non-crystalline N<sub>17</sub>Ni<sub>83</sub> by r2SCAN (remark: a learned potential made the glass; some cells are partly ordered) => specific heat capacity in the harmonic approximation at 500 K 0.463 J/(g K), specific heat capacity in the harmonic approximation at 600 K 0.470 J/(g K)
non-crystalline Hf<sub>0.33</sub>Al<sub>0.29</sub>La<sub>0.25</sub>Zr<sub>0.13</sub>O<sub>1.73</sub> by r²SCAN+rVV10 (remark: a learned potential made the glass) => specific heat capacity in the harmonic approximation at 500 K 0.430 J/(g K), specific heat capacity in the harmonic approximation at 600 K 0.445 J/(g K)
amorphous Si53C47 at 2.259 g/cm³ by r²SCAN+rVV10 (remark: a learned potential made the glass) => specific heat capacity in the harmonic approximation at 100 K 0.202 J/(g K), specific heat capacity in the harmonic approximation at 150 K 0.383 J/(g K), specific heat capacity in the harmonic approximation at 200 K 0.544 J/(g K), specific heat capacity in the harmonic approximation at 250 K 0.676 J/(g K), specific heat capacity in the harmonic approximation at 300 K 0.779 J/(g K), specific heat capacity in the harmonic approximation at 400 K 0.922 J/(g K)
non-crystalline Si<sub>0.61</sub>Mg<sub>0.28</sub>Al<sub>0.11</sub>O<sub>1.665</sub> by r²SCAN+rVV10 (remark: a learned potential made the glass) => specific heat capacity in the harmonic approximation at 100 K 0.270 J/(g K), specific heat capacity in the harmonic approximation at 150 K 0.436 J/(g K), specific heat capacity in the harmonic approximation at 200 K 0.574 J/(g K), specific heat capacity in the harmonic approximation at 250 K 0.687 J/(g K), specific heat capacity in the harmonic approximation at 300 K 0.779 J/(g K), specific heat capacity in the harmonic approximation at 400 K 0.914 J/(g K)
non-crystalline Ge<sub>14</sub>Sb<sub>16</sub>Se<sub>53</sub>Te<sub>17</sub> by r²SCAN+rVV10 (remark: a learned potential made the glass) => specific heat capacity in the harmonic approximation at 100 K 0.197 J/(g K), specific heat capacity in the harmonic approximation at 150 K 0.229 J/(g K), specific heat capacity in the harmonic approximation at 200 K 0.244 J/(g K), specific heat capacity in the harmonic approximation at 250 K 0.252 J/(g K), specific heat capacity in the harmonic approximation at 300 K 0.256 J/(g K), specific heat capacity in the harmonic approximation at 400 K 0.261 J/(g K)
non-crystalline LaSiAlO<sub>x</sub>N<sub>y</sub> (La:Si:Al = 59:36:5, O:N = 79:21) by r²SCAN+rVV10 (remark: a learned potential made the glass) => specific heat capacity in the harmonic approximation at 500 K 0.468 J/(g K), specific heat capacity in the harmonic approximation at 600 K 0.487 J/(g K)
non-crystalline B–C–H (37 at.% B, 31 at.% C and 32 at.% H, 2.208 g/cm3) by r²SCAN+rVV10 (remark: a learned potential made the glass; the glass is under strong stress) => specific heat capacity in the harmonic approximation at 100 K 0.173 J/(g K), specific heat capacity in the harmonic approximation at 150 K 0.377 J/(g K), specific heat capacity in the harmonic approximation at 200 K 0.606 J/(g K), specific heat capacity in the harmonic approximation at 250 K 0.842 J/(g K), specific heat capacity in the harmonic approximation at 300 K 1.07 J/(g K), specific heat capacity in the harmonic approximation at 400 K 1.47 J/(g K)
non-crystalline LaMgSrO<sub>x</sub>N<sub>y</sub> (La:Mg:Sr = 80:12:8, O:N = 94:6) by r²SCAN+rVV10 (remark: a learned potential made the glass) => specific heat capacity in the harmonic approximation at 100 K 0.184 J/(g K), specific heat capacity in the harmonic approximation at 150 K 0.256 J/(g K), specific heat capacity in the harmonic approximation at 200 K 0.303 J/(g K), specific heat capacity in the harmonic approximation at 250 K 0.333 J/(g K), specific heat capacity in the harmonic approximation at 300 K 0.353 J/(g K), specific heat capacity in the harmonic approximation at 400 K 0.377 J/(g K)
amorphous Si50K29Na21 oxide by r²SCAN+rVV10 (remark: a learned potential made the glass) => specific heat capacity in the harmonic approximation at 500 K 0.939 J/(g K), specific heat capacity in the harmonic approximation at 600 K 0.983 J/(g K)
a-Al<sub>14</sub>Hf<sub>15</sub>Ni<sub>71</sub> by r2SCAN (remark: a learned potential made the glass; some cells are partly ordered) => specific heat capacity in the harmonic approximation at 100 K 0.197 J/(g K), specific heat capacity in the harmonic approximation at 150 K 0.258 J/(g K), specific heat capacity in the harmonic approximation at 200 K 0.290 J/(g K), specific heat capacity in the harmonic approximation at 250 K 0.308 J/(g K), specific heat capacity in the harmonic approximation at 300 K 0.318 J/(g K), specific heat capacity in the harmonic approximation at 400 K 0.329 J/(g K)
a-B<sub>10</sub>Fe<sub>63</sub>Pt<sub>15</sub>Si<sub>12</sub> by r2SCAN (remark: a learned potential made the glass) => specific heat capacity in the harmonic approximation at 100 K 0.184 J/(g K), specific heat capacity in the harmonic approximation at 150 K 0.249 J/(g K), specific heat capacity in the harmonic approximation at 200 K 0.286 J/(g K), specific heat capacity in the harmonic approximation at 250 K 0.308 J/(g K), specific heat capacity in the harmonic approximation at 300 K 0.322 J/(g K), specific heat capacity in the harmonic approximation at 400 K 0.338 J/(g K)
non-crystalline As<sub>23</sub>Sb<sub>23</sub>Se<sub>54</sub> by r²SCAN+rVV10 (remark: a learned potential made the glass) => specific heat capacity in the harmonic approximation at 500 K 0.279 J/(g K), specific heat capacity in the harmonic approximation at 600 K 0.281 J/(g K)
amorphous Zr67Y26Si7 oxynitride with 36% N by r²SCAN+rVV10 (remark: a learned potential made the glass) => specific heat capacity in the harmonic approximation at 100 K 0.177 J/(g K), specific heat capacity in the harmonic approximation at 150 K 0.273 J/(g K), specific heat capacity in the harmonic approximation at 200 K 0.347 J/(g K), specific heat capacity in the harmonic approximation at 250 K 0.402 J/(g K), specific heat capacity in the harmonic approximation at 300 K 0.441 J/(g K), specific heat capacity in the harmonic approximation at 400 K 0.492 J/(g K)
a-B<sub>29</sub>Cu<sub>10</sub>Fe<sub>61</sub> by r2SCAN (remark: a learned potential made the glass) => specific heat capacity in the harmonic approximation at 500 K 0.529 J/(g K), specific heat capacity in the harmonic approximation at 600 K 0.541 J/(g K)
amorphous Sn15Ge12Se73 by r²SCAN+rVV10 (remark: a learned potential made the glass) => specific heat capacity in the harmonic approximation at 100 K 0.210 J/(g K), specific heat capacity in the harmonic approximation at 150 K 0.248 J/(g K), specific heat capacity in the harmonic approximation at 200 K 0.266 J/(g K), specific heat capacity in the harmonic approximation at 250 K 0.276 J/(g K), specific heat capacity in the harmonic approximation at 300 K 0.282 J/(g K), specific heat capacity in the harmonic approximation at 400 K 0.288 J/(g K)
non-crystalline As<sub>33</sub>Ga<sub>12</sub>Se<sub>31</sub>Te<sub>24</sub> by r²SCAN+rVV10 (remark: a learned potential made the glass) => specific heat capacity in the harmonic approximation at 500 K 0.278 J/(g K), specific heat capacity in the harmonic approximation at 600 K 0.280 J/(g K)
non-crystalline Si–C–H (21 at.% Si, 51 at.% C and 28 at.% H, 2.037 g/cm3) by r²SCAN+rVV10 (remark: a learned potential made the glass; the alloy has partly unmixed) => specific heat capacity in the harmonic approximation at 100 K 0.230 J/(g K), specific heat capacity in the harmonic approximation at 150 K 0.409 J/(g K), specific heat capacity in the harmonic approximation at 200 K 0.581 J/(g K), specific heat capacity in the harmonic approximation at 250 K 0.739 J/(g K), specific heat capacity in the harmonic approximation at 300 K 0.880 J/(g K), specific heat capacity in the harmonic approximation at 400 K 1.11 J/(g K)
amorphous Ni50W28B22 by r2SCAN (remark: a learned potential made the glass) => specific heat capacity in the harmonic approximation at 100 K 0.145 J/(g K), specific heat capacity in the harmonic approximation at 150 K 0.195 J/(g K), specific heat capacity in the harmonic approximation at 200 K 0.226 J/(g K), specific heat capacity in the harmonic approximation at 250 K 0.245 J/(g K), specific heat capacity in the harmonic approximation at 300 K 0.258 J/(g K), specific heat capacity in the harmonic approximation at 400 K 0.274 J/(g K)
non-crystalline SiMgO<sub>x</sub>N<sub>y</sub> (Si:Mg = 88:12, O:N = 41:59) by r²SCAN+rVV10 (remark: a learned potential made the glass) => specific heat capacity in the harmonic approximation at 500 K 0.972 J/(g K), specific heat capacity in the harmonic approximation at 600 K 1.04 J/(g K)
a-Ni<sub>35</sub>Ta<sub>65</sub> by r2SCAN (remark: a learned potential made the glass) => specific heat capacity in the harmonic approximation at 500 K 0.177 J/(g K), specific heat capacity in the harmonic approximation at 600 K 0.178 J/(g K)
amorphous Fe60Co27Ta7B6 by r2SCAN (remark: a learned potential made the glass) => specific heat capacity in the harmonic approximation at 500 K 0.383 J/(g K), specific heat capacity in the harmonic approximation at 600 K 0.387 J/(g K)
non-crystalline Ge<sub>6</sub>S<sub>17</sub>Te<sub>77</sub> by r²SCAN+rVV10 (remark: a learned potential made the glass; the alloy has partly unmixed) => specific heat capacity in the harmonic approximation at 500 K 0.227 J/(g K), specific heat capacity in the harmonic approximation at 600 K 0.228 J/(g K)
non-crystalline Ta<sub>0.92</sub>Nb<sub>0.08</sub>O<sub>2.5</sub> by r²SCAN+rVV10 (remark: a learned potential made the glass) => specific heat capacity in the harmonic approximation at 100 K 0.131 J/(g K), specific heat capacity in the harmonic approximation at 150 K 0.191 J/(g K), specific heat capacity in the harmonic approximation at 200 K 0.238 J/(g K), specific heat capacity in the harmonic approximation at 250 K 0.273 J/(g K), specific heat capacity in the harmonic approximation at 300 K 0.300 J/(g K), specific heat capacity in the harmonic approximation at 400 K 0.336 J/(g K)
amorphous Ga40Sn40In20 oxide by r²SCAN+rVV10 (remark: a learned potential made the glass) => specific heat capacity in the harmonic approximation at 500 K 0.479 J/(g K), specific heat capacity in the harmonic approximation at 600 K 0.495 J/(g K)
amorphous Fe71P17Nb12 by r2SCAN (remark: a learned potential made the glass) => specific heat capacity in the harmonic approximation at 500 K 0.427 J/(g K), specific heat capacity in the harmonic approximation at 600 K 0.432 J/(g K)
amorphous Ge31Se63Te6 by r²SCAN+rVV10 (remark: a learned potential made the glass) => specific heat capacity in the harmonic approximation at 500 K 0.305 J/(g K), specific heat capacity in the harmonic approximation at 600 K 0.307 J/(g K)
non-crystalline Al<sub>0.49</sub>La<sub>0.34</sub>Ba<sub>0.17</sub>O<sub>1.415</sub> by r²SCAN+rVV10 (remark: a learned potential made the glass) => specific heat capacity in the harmonic approximation at 100 K 0.193 J/(g K), specific heat capacity in the harmonic approximation at 150 K 0.276 J/(g K), specific heat capacity in the harmonic approximation at 200 K 0.340 J/(g K), specific heat capacity in the harmonic approximation at 250 K 0.388 J/(g K), specific heat capacity in the harmonic approximation at 300 K 0.424 J/(g K), specific heat capacity in the harmonic approximation at 400 K 0.472 J/(g K)
amorphous In40Zn40Ga10Sn10 oxide by r²SCAN+rVV10 (remark: a learned potential made the glass) => specific heat capacity in the harmonic approximation at 500 K 0.475 J/(g K), specific heat capacity in the harmonic approximation at 600 K 0.488 J/(g K)
non-crystalline Ta<sub>0.78</sub>Hf<sub>0.17</sub>Si<sub>0.05</sub>O<sub>2.39</sub> by r²SCAN+rVV10 (remark: a learned potential made the glass) => specific heat capacity in the harmonic approximation at 100 K 0.125 J/(g K), specific heat capacity in the harmonic approximation at 150 K 0.184 J/(g K), specific heat capacity in the harmonic approximation at 200 K 0.231 J/(g K), specific heat capacity in the harmonic approximation at 250 K 0.266 J/(g K), specific heat capacity in the harmonic approximation at 300 K 0.293 J/(g K), specific heat capacity in the harmonic approximation at 400 K 0.329 J/(g K)
amorphous Nb51Ti49 oxide by r²SCAN+rVV10 (remark: a learned potential made the glass) => specific heat capacity in the harmonic approximation at 500 K 0.667 J/(g K), specific heat capacity in the harmonic approximation at 600 K 0.692 J/(g K)
a-B<sub>16</sub>Co<sub>79</sub>Si<sub>5</sub> by r2SCAN (remark: a learned potential made the glass) => specific heat capacity in the harmonic approximation at 500 K 0.476 J/(g K), specific heat capacity in the harmonic approximation at 600 K 0.484 J/(g K)
non-crystalline ZrHfO<sub>x</sub>N<sub>y</sub> (Zr:Hf = 58:42, O:N = 70:30) by r²SCAN+rVV10 (remark: a learned potential made the glass) => specific heat capacity in the harmonic approximation at 500 K 0.395 J/(g K), specific heat capacity in the harmonic approximation at 600 K 0.408 J/(g K)